We ran hybrid DFT (HSE06) on the oxygen vacancy with 2 adjacent Hf replaced by 2 Al near the interface between amorphous HfO2 and amorphous In2O3 (a-HfO2 side of interface 1, d = 2.0 Å) (remark: one site in one model; the defect moves or rebonds away from this site; a nearby site is lower; a lower state of another sort isn't counted; includes a wider rearrangement of the stack; involves a charge at which the stack's own anions bond to each other; this method missed its lab check) and found that its (+2/0) charge transition level above the VBM of amorphous In2O3 is 1.61 eV.